Calculated properties

BaNi₂Pb₆Sr (#38) by r2SCAN meta-GGA -> bulk modulus 52 GPa
Y2Fe3Al (P63/mmc) by DFT (PBEsol) -> bulk modulus 110 GPa